Simulation summary

orthorhombic BiSc5Te4 (space group Immm), (103)-oriented surface by r2SCAN+rVV10 => surface energy 0.69 J m-2
monoclinic CdSnSbP (space group Cc), (010)-oriented surface by r2SCAN+rVV10 => surface energy 0.65 J m-2
orthorhombic Mn3Fe9Si4 (space group Amm2), (122)-oriented surface by r²SCAN => surface energy 1.89 J m-2
orthorhombic HgZn2Si3As6 (space group I2_12_12_1), (201)-oriented surface by r²SCAN => surface energy 0.71 J m-2
triclinic ZnIn16Al14SiP32 (space group P1), (011)-oriented surface by r2SCAN+rVV10 => surface energy 1.00 J m-2
Cd4Te3Se (space group I-42m), (102) surface by r²SCAN => surface energy 0.29 J m-2
tetragonal V2Ru (space group I4/mmm), (102)-oriented surface by r²SCAN => surface energy 3.15 J m-2
cubic W3NiGa2C (space group Fd-3m), (111)-oriented surface, NM calculation by PBEsol => surface energy 2.35 J m-2